compound & symmetry & system & theory & remark & isotropic hyperfine splitting constant of ²⁰⁷Pb [MHz] & anisotropic ²⁰⁷Pb hyperfine constant b (A∥ = a + 2b) [MHz] \\
\hline
α-Al2O3 & R-3c & Pb on Al's site, charge 0, spin 1/2, about C3 symmetry, nucleus: Pb with 6 O at 2.10 to 2.33 Å, part of the defect and with the most spin & DFT-HSE06 & the isotropic part lacks core polarization & 42452 & 43.4 \\